Computed values

* PdMoP2 (P6_3/mmc), neutral palladium vacancy defect (VPd), 32-atom cell, from the pure elements: r2SCAN formation energy 1.1 eV